Simulation summary

With PBEsol, we obtain for an Ir dopant on an Y site (IrY) in AlB2-type YB₂ (1 in 8) a density of states within about 0.4 eV of the Fermi level of 0.225 states/eV per atom.

With r2SCAN+SOC, we obtain for a neutral S vacancy (next to 6 Sc) in Sc3HfC2S2 (P3m1) (32-atom cell) a density of states within about 0.4 eV of the Fermi level of 0.326 states/eV per atom.

With HSE06, we obtain for a neutral Mg antisite on the Cu site (MgCu) in CaMg₂Cu₂ (C2/m, No. 12) (45-atom cell) a density of states within about 0.4 eV of the Fermi level of 0.367 states/eV per atom.

With PBEsol, we obtain for a neutral Pd antisite on the Co site (PdCo) in CoPd₆Zn (P4/mmm, No. 123) (32-atom cell) a density of states within about 0.4 eV of the Fermi level of 1.104 states/eV per atom, a spin polarisation near the Fermi level of -27.55 %, a net spin moment of the cell of 9.561 μB and a largest spin moment on one atom of 2.094 μB.

With PBEsol, we obtain for an Au dopant on a Pt site (AuPt) in Mg₂PtPd (Cmmm, No. 65) (25% Au) a density of states within about 0.4 eV of the Fermi level of 0.258 states/eV per atom.

With r2SCAN+SOC, we obtain for Ti₁₃Mo₁₃SiC₂₅ (R3, No. 146) a density of states within about 0.4 eV of the Fermi level of 0.103 states/eV per atom.

Calculations on a neutral vacant Cu site (VCu) in θ-Al₂Cu (I4/mcm, No. 140) (24-atom cell) with AM05 yield a density of states within about 0.4 eV of the Fermi level of 0.361 states/eV per atom.

With LAK, we obtain for a Be dopant on an Al site (BeAl) in C11b Cr₂Al (I4/mmm, No. 139) (1 in 9) a density of states within about 0.4 eV of the Fermi level of 0.683 states/eV per atom.